compound	system	functional	magnetization M [μ_B/atom]
CuAu-type PtNi	(110) surface, film 11.4 angstroms in thickness	PBEsol	0.56